Simulation summary

Q: What does HSE06 ΔSCF on r²SCAN geometries give for a Zn atom (neighbours O at 1.91, 1.93 and 2.02 Å; H at 1.82 Å; nearest metal Zn at 3.00 Å; 1.82 Å from the defect) at interstitial H (charge -1; as H on metal; nearest metals Zn at 1.8 Å, In at 2.0 Å, Zn at 2.0 Å, Ga at 3.1 Å and Zn at 3.6 Å) in amorphous In-Ga-Zn oxide (In:Ga:Zn = 1:3:2) (remark: not checked against measurements; a learned potential made the glass; usually not the lowest form at this charge; includes a lasting rearrangement of the glass; without the cell's charged background, about 0.2 eV higher per unit of positive charge)?
A: The core-level Zn 2p binding-energy shift (relative to its element's mean in the defect-free film) is 0.11 eV.

Task: estimate the r²SCAN result for dissolved Ni in W (space group Pm-3n) (remark: this method missed its lab check on differences between solutes).
Answer: equilibrium activation energy of diffusion by vacancies, from its most stable site 6.68 eV

Q: What does HSE06 give for the Ga-Ga pair (Ga_As–Ga_As) in gallium monoarsenide (charge +1, spin 1/2, about Cs symmetry, nucleus: Ga with 4 As at 2.44 to 2.45 Å, 5.72 Å from the atom with the most spin, mean of 2 alike) (remark: the ground state is unsure; the isotropic part lacks core polarization)?
A: The principal ⁶⁹Ga hyperfine value (smallest in size) is 17.4 MHz, the principal ⁶⁹Ga hyperfine value (middle in size) is 18.2 MHz and the principal ⁶⁹Ga hyperfine value (largest in size) is 39.5 MHz.

Q: What does ωB97M-V with measured sublimation enthalpies and rev-vdW-DF2's formation energy of the solid give for the reaction 31 Ni(EtCp)2(g) + 12 SiHCl3(g) + 167 H2(g) → Ni31Si12(s) + 217 C2H4(g) + 36 HCl(g) (remark: this method missed its lab check)?
A: The reaction enthalpy at 298 K is 50.28 eV.

Q: What does PBEsol (partly with r²SCAN force constants) + T-matrix and Boltzmann transport give for interstitial C in indium monophosphide (defect conc. 1E20/cm³, zero charge, 2 unpaired e⁻, temp. 300 K, relaxation-time approx.) (remark: the same calculation in r2SCAN missed its lab check; leaves out scattering by the defect's spin or reorientation)?
A: The phonon frequency (below which 50% of the heat is carried) is 0.97 THz and the phonon mean free path (below which 50% of the heat is carried) is 290 nm.

Task: estimate the HSE06 result for a missing oxygen atom near the interface of o-Hf0.5Zr0.5O2(100) on a-Al2O3 (5.1 Å from interface 1 in a-Al2O3, coordinated by 3 Al) (remark: one site in one model; this method missed its lab check).
Answer: isotropic Al-27 hyperfine coupling of the atom with the most spin (charge state +1) 793.8 MHz

Q: What does G0W0@ωB97X-D3(BJ)//ωB97X-D3(BJ) give for gaseous Si(NMe2)3(OEt) (name: tris(dimethylamino)(ethoxy)silane)?
A: The binding energy of occupied level 7 (counted from the highest, with levels of like energy grouped) is 13.2 eV, the binding energy of occupied level 8 (counted from the highest, with levels of like energy grouped) is 13.7 eV, the binding energy of occupied level 9 (counted from the highest, with levels of like energy grouped) is 13.7 eV, the binding energy of occupied level 10 (counted from the highest, with levels of like energy grouped) is 14.2 eV, the binding energy of occupied level 11 (counted from the highest, with levels of like energy grouped) is 14.9 eV and the binding energy of occupied level 12 (counted from the highest, with levels of like energy grouped) is 15.2 eV.

Q: What does PBEsol give for Ta on Ge's site next to a vacancy of Ge in rutile GeO2 (space group P42/mnm) (in the lowest form on its migration path) (remark: not checked against measurements)?
A: The relaxation volume (charge -3, Fermi level at the valence band top) is 14.7 Å³ and the relaxation volume (charge -3, Fermi level at the conduction band bottom) is -10.0 Å³.

Q: What does rev-vdW-DF2 give for the reaction Ru(cymene)(chd)* + O* → Ru(cymene)* + cyclo[CH(O)CH2CH2CHCHCH]* on Ru(10-11) (chd: 1,3-cyclohexadiene, cymene: p-cymene) (remark: this method missed its lab check; the path may rise further; a much lower path may exist; only an estimate, as no saddle converged)?
A: The activation barrier from the separately adsorbed reactants is 1.90 eV.

Q: What does harmonic transition-state theory on RPBE//rev-vdW-DF2 give for the reaction SiH3N(CH3)2* → N(CH3)2* + SiH3* on Si-terminated MnP-type RhSi(011) (axes b < a < c) precovered with 3.8 PF3 per nm² (1.58 nm² cell) (remark: the barrier may be far too high, as the path may not begin at the reactant's lowest pose; only an estimate, as no saddle converged; may be too fast, as any rise to the separated fragments isn't counted)?
A: The log10 of the reaction probability per collision from the gas (300 °C, if the layer doesn't block it) is -18.7.

Task: estimate the r²SCAN on r²SCAN+rVV10 geometries result for a Cl atom (in AlCl2; bonded to Al; accepting an H bond from O; one of 2 alike) of the adsorbed product of the step O-H* + AlCl3 → O-AlCl2* + HCl on hydroxylated (0001) slab of hexagonal La2O3 (OH coverage: 10.0 nm⁻²) (0.83 nm⁻² coverage) (remark: one of several forms of this termination; the surface is metastable, as it has a lower form; the product may have lower forms).
Answer: Bader charge of Cl (ground state) -0.83 e and range of the initial-state Cl 2p3/2 shifts over the like atoms (highest less lowest) 0.08 eV

Task: estimate the PBEsol on HSE06 geometries result for the C-Ta pair (C_O–Ta_Hf) in baddeleyite-type hafnium(IV) oxide (q = 0, S = 1/2, 4-fold coordinated O site with a mean Hf–O distance of 2.20 Å, approximate C1 symmetry) (remark: this charge is never the stable one).
Answer: net spin on all the C atoms 0.63 electrons, net spin on all the Hf atoms 0.11 electrons, net spin on all the O atoms 0.26 electrons and net spin on all the Ta atoms 0.00 electrons

Q: What does binary-encounter-Bethe (BEB) theory on Hartree-Fock orbitals with an ωB97M-V threshold give for gaseous SeCl(OSiMe3) (name: chloro(trimethylsiloxo)selenium) (remark: not checked against measurements)?
A: The electron-impact ionization rate coefficient (Maxwellian electrons, kT = 2 eV) is 5e-16 m³/s, the electron-impact ionization rate coefficient (Maxwellian electrons, kT = 3 eV) is 3.8e-15 m³/s, the electron-impact ionization rate coefficient (Maxwellian electrons, kT = 5 eV) is 2.5e-14 m³/s and the electron-impact ionization rate coefficient (Maxwellian electrons, kT = 10 eV) is 1.3e-13 m³/s.

Q: What does HSE06 ΔSCF on r²SCAN geometries give for an O atom (neighbours Ga at 1.80 Å (which has 4 O), Zn at 1.89 Å (4 O), Zn at 1.95 Å (3 O); 2.41 Å from the defect) at an O vacancy holding one H (charge +1; as H on metal; the missing O was bonded to 1 In, 1 Ga and 1 Zn; nearest metals Ga at 2.1 Å, Zn at 2.1 Å, In at 2.7 Å, Ga at 2.7 Å and Zn at 3.1 Å) in amorphous oxide with a metal composition of In:Ga:Zn = 1:4:1 (remark: not checked against measurements; a learned potential made the glass; without the cell's charged background, about 0.2 eV higher per unit of positive charge)?
A: The core-level O 1s binding-energy shift (relative to its element's mean in the defect-free film) is -0.48 eV.

Task: estimate the PBEsol on rescaled r²SCAN geometries result for a free-standing 1.1 nm thick (100) film of CoSi (space group P213) (20 atomic layers, both faces Co/Si-terminated and cut 0.87 Å above the next Co/Si layer, with 5.2 N atoms/nm² adsorbed in an ordered layer on the top face, 300 K, current along the less conductive in-plane <100> axis) (remark: not checked against measurements; functionals differ widely on its moments).
Answer: ballistic conductance per width (Fermi level shifted by -0.2 eV) 3.58 G₀/nm, ballistic conductance per width (Fermi level shifted by -0.1 eV) 3.58 G₀/nm, ballistic conductance per width (Fermi level shifted by +0.1 eV) 3.68 G₀/nm and ballistic conductance per width (Fermi level shifted by +0.2 eV) 3.41 G₀/nm

Q: What does r²SCAN give for the Ca-vacancy pair (Ca_Al–V_N) in aluminium nitride (net charge -2 e) (remark: the vacancy's electrons may be shared out unevenly)?
A: The Bader charge of Al (one atom 2.2 Å from the defect's centre) is 2.05 e, the Bader charge of Al (one atom 2.3 Å from the defect's centre, the lower in value of 2 sorts there) is 1.19 e, the Bader charge of Al (one atom 2.3 Å from the defect's centre, the higher in value of 2 sorts there) is 1.26 e, the Bader charge of N (mean over 3 atoms 2.7 Å from the defect's centre) is -2.32 e, the Bader charge of N (one atom 2.9 Å from the defect's centre) is -2.42 e and the Bader charge of Al (one atom 2.9 Å from the defect's centre) is 2.38 e.